Calculated properties

Crystal, Space group, Case, Functional, Remark, Surface energy [J/m²]
Al12Hg4Mg13(530) slab, I-43m, -, r2SCAN, perhaps lowered by a distortion, 0.71
Ga5Lu3O12 garnet(100) slab, -, -, r2SCAN, may be polar, 2.09
Ca2SnTe3, P-3m1, (0001) surface, r2SCAN+rVV10, -, 0.41
NiSc2As(001) slab, Pmmn, no spin, r2SCAN, -, 0.69
GaFe3Si2(11-21) slab, P6/mmm, -, r2SCAN, -, 2.12
Mg2As2O7(001) slab, P21/c, -, r2SCAN, perhaps lowered by a distortion, 0.91
Ga5Al3SiO14, Cm, (20-1) surface, r2SCAN, -, 1.20
Fe2P, P-62m, (21-31) surface, r2SCAN, -, 1.59
Nb2AlLi7O10(1-13) slab, P-1, -, r2SCAN, -, 0.96
Cd4NaCs3Te6(113) slab, F222, -, r2SCAN+rVV10, -, 0.31
CoFe6Mn(104) slab, P4/mmm, -, r2SCAN, -, 2.47
Rh5La6(123) slab, Pnnm, -, r2SCAN, -, 0.99
AuI(100) slab, Cmcm, -, r2SCAN+rVV10, -, 0.17
Bi4Sr9Ba3I4Br8(10-1) slab, C2/m, -, r2SCAN, -, 0.25
BaLaPd4GeSi3, P4/mmm, (102) surface, r2SCAN, -, 0.99
Ni6NbZr(121) slab, Pmm2, no spin, PBEsol, -, 2.51